According to r²SCAN, HfV2Ta6C6 (space group Immm) (-3.6% biaxial strain in the (010) plane) has a strain energy of 54.17 meV atom⁻¹ and a half-trace of the in-plane stress tensor (compression negative) of -20.66 GPa.